Compound; Space group; System; Functional; Remark; Result
aqueous cleavage of the Ge-Si bond of Ge(OH)2-Si on an edge of a ten-atom cage cut from silicon and capped with H, as on a (100) face, with Si elsewhere (a cluster model of SiGe) by F⁻; -; microsolvated by 3 extra waters, 1 mol/L etchant, associative route; ωB97M-V/SMD//B3LYP-D4; this method missed its lab check; "ΔGRC relative to isolated reactants (T = 25 °C) 20.1 kJ mol⁻¹; first transition-state free energy referenced to the reactants at infinite separation (germanium–fluorine bond formation, 25 °C) 44.7 kJ mol⁻¹; free energy of intermediate 1 (adduct) at 25 °C with respect to the separated reactants 29.8 kJ mol⁻¹; Gibbs free energy of the second intermediate (bond cleaved, new group on the central atom) relative to the separated reactants at 25 °C 93.1 kJ mol⁻¹; G(TS3, H transfer) − G(isolated reactants) at 25 °C 117.4 kJ mol⁻¹; Gibbs free energy change from the separated reactants to the product complex at 25 °C 43.3 kJ mol⁻¹"
initially bare CoSi2(111), ending in a Si-Co-Si trilayer, after adsorbing 12.8 Br per nm²; -; removal of one surface atom as Co(g), 1.10 nm² cell; rev-vdW-DF2//r2SCAN+rVV10; "not checked against measurements; a rebuilt layer, which a real surface needn't reach; an upper bound"; E_removal (easiest site found, any ligands from the surface) 6.48 eV
fluorine-assisted activation H2* + F* → HF* + H* on Ru(0001) precovered with 11.8 F per nm²; -; simulation cell of 1.02 nm² in the surface plane; optB88-vdW//rev-vdW-DF2; "not checked against measurements; an adsorbed state may be short-lived"; energy of reaction with all species adsorbed separately -1.06 eV
atomic H adsorbed on Al/Rh-terminated RhAl(110) precovered with 8.9 CH3 per nm²; -; 1.01 nm² cell; RPBE//rev-vdW-DF2; the same calculation in rev-vdW-DF2 missed its lab check on clean surfaces; "reaction energy of formation from gaseous H2 0.03 eV; adsorption energy relative to that on the clean surface (positive = destabilized) 0.39 eV"
hydroxylated m-HfO2(001) slab with 7.6 bridge-bonded OH per nm² of surface; -; "surface Hf atom (bonded to 6 O, and to F of the adsorbate; 1.2 Å below the adsorbate-free surface's top heavy atom) beside intact adsorbed hexafluoroacetylacetone (enol), surface coverage 0.95 nm⁻²"; r2SCAN ΔSCF on r2SCAN+rVV10 geometries; "its lab check passed, but had no case like this; at best metastable, as a reacted form is lower; less sure for a transition metal in a compound"; "Hf 4f7/2 binding energy shift relative to the substrate peak 0.52 eV; initial-state term of ΔEB(Hf 4f7/2) relative to the substrate line 0.34 eV; core-hole screening contribution to the Hf 4f7/2 BE shift relative to the substrate signal 0.18 eV"
O in-diffusion at Al-terminated NiAl(100); -; 1.5 O atoms/nm², from the lowest-energy site within 2.15 Å below the surface to the lowest-energy site at a depth of 2.15–4.3 Å; RPBE + harmonic transition-state theory on rescaled rev-vdW-DF2 geometries and vibrations; not checked against measurements; "base-10 logarithm of the rate constant in s⁻¹ at 200 °C 7.5; base-10 logarithm of the rate constant in s⁻¹ at 300 °C 8.4; base-10 logarithm of the rate constant in s⁻¹ at 400 °C 9.1"
Ta5N6; P6_3/mcm; Ru_{N}; optB86b-vdW on r2SCAN geometries; not checked against measurements; solution energy of Ru relative to bulk Ru and N2 4.43 eV
the reaction NH3* → NH2* + H* on Rh(100); -; -; r2SCAN+rVV10//rev-vdW-DF2; not checked against measurements; energy of reaction with all species adsorbed separately -0.27 eV
a-Ga-Zn-O (cation ratio Ga:Zn = 1:5); -; "O atom (neighbours Zn at 1.94 Å (which has 4 O), Zn at 1.95 Å (3 O), Zn at 2.00 Å (4 O), Zn at 2.09 Å (5 O); 3.69 Å from the defect) at an O vacancy holding one H (charge 0; as H on metal; the missing O was bonded to 5 Zn; nearest metals Zn at 2.0 Å, Zn at 2.2 Å, Zn at 2.2 Å, Zn at 2.4 Å and Zn at 2.5 Å)"; HSE06 on r2SCAN geometries; "not checked against measurements; a learned potential made the glass; it may ionize in a larger cell; this form is never the stable one in HSE06"; "¹⁷O isotropic hyperfine coupling constant -72.6 MHz; oxygen-17 principal hyperfine parameter A of smallest magnitude -62.3 MHz; ¹⁷O hyperfine principal value (intermediate in magnitude) -62.8 MHz; ¹⁷O hyperfine principal value (largest in magnitude) -92.9 MHz"
oxygen-vacancy–sulfur complex near the interface of an amorphous HfO2 film on amorphous InGaZnO4; -; 0.0 Å into the a-HfO2 from interface 1; r2SCAN; "one site in one model; a metastable level in HSE06; the glass itself may hold the carrier; the passivant doesn't stay bonded at the defect; includes a wider rearrangement of the stack; the same calculation in HSE06 missed its lab check"; (+5/+4) charge transition level above the VBM of amorphous InGaZnO4 0.68 eV
OH-terminated α-cristobalite SiO2(101) with 4.9 single Si-OH groups per nm²; -; band of the scissor of OH2 bonded to Y (one mode per cell) at the reacting site before the step Y-O-H* + HfCl4 → Y-O-HfCl3* + HCl (earlier: YCp3 binds at O-H and loses Cp as CpH, then H2O replaces the grafted group's Cp with OH, releasing CpH (twice)), lateral cell size 1.6 nm²; rev-vdW-DF2; "such values missed their lab check in r2SCAN+rVV10; one OH had gained or lost an atom beforehand, which the equation doesn't show"; harmonic vibrational wavenumber ν̃ 1536 1/cm
O adsorbed on clean Ir(100), coverage 10.2 nm⁻²; -; reaction H2O(g) → O(surface) + H2(g), lateral cell area of 1.18 nm²; rev-vdW-DF2//r2SCAN+rVV10; "r2SCAN+rVV10 missed its lab check; a rebuilt layer, which a real surface needn't reach"; average reaction energy from zero to this coverage 0.60 eV
zinc-blende GaP; F-43m; O on P's site next to Si on Ga's site, charge -1, spin 1/2, about C1 symmetry, nucleus: Ga with 4 P at 2.37 to 2.39 Å, 7.09 Å from the atom with the most spin; HSE06; "this charge is never the stable one; the isotropic part lacks core polarization"; "smallest-magnitude principal value of the ⁶⁹Ga hyperfine tensor 216 MHz; intermediate-magnitude principal value of the ⁶⁹Ga hyperfine tensor 219 MHz; largest-magnitude principal value of the ⁶⁹Ga hyperfine tensor 238 MHz"
P segregated to the coincidence interface between Cu(111) and Ti(0001); -; 0.66 nm² of interface per solute atom, supercell with 4:3 surface cells, rotation angle 30°, in-plane strains in Ti of -0.6% and -0.6%; r2SCAN; "not checked against measurements; an idealized interface, with no sites tried inside the Ti; the conductor would break within itself first"; ΔE_seg at the Ti fracture surface, referenced to the substitutional solute in bulk Cu (< 0 favors segregation) -2.23 eV
bare (110)-oriented tungsten surface; -; "surface W atom (bonded to 10 W, and to Br of the adsorbate; level with the adsorbate-free surface's top heavy atom; one of 6 alike) beside reacted Br2 (split into 2 × Br (on W)), surface coverage 0.88 nm⁻²"; r2SCAN on r2SCAN+rVV10 geometries; other products may be lower; "atoms-in-molecules (AIM) charge on W in the ground state 0.13 e; W Bader charge (core-hole state, incl. hole charge) -0.44 e"
amorphous indium gallium zinc oxide with an atomic ratio of In:Ga:Zn = 5:1:6; -; "O atom (bonded to 1 In and 3 Zn; 3.77 Å from the defect) at an O vacancy with one H 2.6 Å away (charge -1; as H on metal; the missing O was bonded to 2 In and 2 Zn; the metals nearest to the vacant site are In at 1.6 Å, In at 1.9 Å, Zn at 2.6 Å, Zn at 2.7 Å and Zn at 2.9 Å)"; LAK on r2SCAN geometries; "such values missed their lab check; a learned potential made the glass; it may ionize in a larger cell; metals trap two of the electrons, and in HSE06 such forms are almost never as stable as charge +1"; C_Q(¹⁷O) -3.21 MHz
Σ9 (114) twin boundary in B20 CoSi; -; -; PBEsol + Landauer transport; "the same calculation in r2SCAN missed its lab check on pure metals' clean boundaries; sensitive to the cell, as the crystal has few channels; its magnetic state is unsure"; "RA 27.4 fΩ m²; mean electron reflectivity 67.3 %; G/A (Landauer) 0.02453 ×10¹⁵ S/m²"
sinoite (disilicon dinitride oxide); -; N_{O}–Al_{Si} complex, minimum-energy configuration at every charge state; HSE06; "the supercell may bias an open shell's anisotropy; not checked against measurements"; "slope of the defect formation energy versus biaxial strain in the (001) plane (tensile positive) for charge state 0 -157 meV/%; dE_f/dε (uniaxial stress ∥ [100], tensile ε > 0, q = 0) -49 meV/%"
an extra Ni atom in amorphous Al2SiO5; -; charge +1, mean over cells; r2SCAN+rVV10 on r2SCAN geometries; "not checked against measurements; a learned potential made the glass"; barrier to diffuse 10 Å from its lowest-energy site 1.44 eV
Ga7AlAs8; F-43m; Nb_{Al}, ordered alloy; HSE06; -; "distance between Nb and its nearest neighbor As in the +1 charge state 2.50 Å; displacement of Nb from the lattice site in charge state +1 0.07 Å; distance between Nb and its nearest neighbor As in the 0 charge state 2.52 Å; displacement of Nb from the lattice site in charge state 0 0.03 Å"
atomic H adsorbed on Al-terminated Al3Ta(110) precovered with 5.7 I per nm²; -; 1.4 nm² cell; rev-vdW-DF2; -; "d_min(H–Ta), adsorbate H to surface Ta 1.83 Å; d_min(H–Al), adsorbate H to surface Al 1.98 Å"
*CH3CH2C → *CH3CHC + *H on Ni2Al3(10-11) (Al-terminated); -; -; rev-vdW-DF2; this method missed its lab check; barrier height from the adsorbed reactant to the transition state 1.11 eV
the aqueous cleavage of the Si-O bond of Si(OH)3-OH by NH3; -; 3 further explicit waters, etchant at 1 mol/L, associative path; r2SCAN-D4/SMD//B3LYP-D4; this method missed its lab check; Gibbs free energy change from the separated reactants to the product complex at 25 °C 72.3 kJ mol⁻¹
crystalline GaF3; R-3c; etch reaction GaF3(s) + 2 C2H6(g) → GaF(C2H5)2(g) + 2 HF(g); r2SCAN+rVV10; -; energy of the overall reaction per atom removed 4.68 eV